crystal & system & method & remark & coating-induced work function change Δφ from the vacuum level shift under flat-band conditions [eV] \\
\hline
(0001) face of 4H-SiC fully covered with OH, one on each surface Si atom & ordered monolayer of the silanetriol C12H25F3O3Si (O-H* + R-Si(OH)3 → O-Si(OH)2R* + H2O, R = 12,12,12-trifluorododecyl), areal density 4.07 nm⁻², 1-molecule supercell & rev-vdW-DF2 & this kind of calculation missed its lab check; on the hexagonally stacked one of this polytype's two terraces; such changes were mostly too negative; the silanes aren't cross-linked; the uncoated slab has two close forms, which differ in work function & 2.42 \\